Task: estimate the AM05 result for the β-BaZn2As2(101) surface (No. 139) (7.8-Å-thick slab).
Answer: calculated Eg^dir 0.871 eV

Q: What does PBEsol give for a (11-20) slab of magnesium cadmium zinc sulfide (MgCdZn2S4) (No. 156) (3.9-Å-thick slab)?
A: The calculated Eg^dir is 2.903 eV.

Q: What does HSE06@PBE give for a sheet of 2H-SnS2 (P-3m1) (1 layer)?
A: The calculated Eg^dir is 2.668 eV.
In experiments on bulk SnS2 (CdI2 type, P-3m1), the smallest direct gap is 2.88 eV (single crystal, forbidden direct transitions, optical absorption).

Task: estimate the HSE06 result for a two-dimensional crystal of Bi4Se3Te3 (No. 10) (2 monolayers).
Answer: calculated Eg^dir 0.926 eV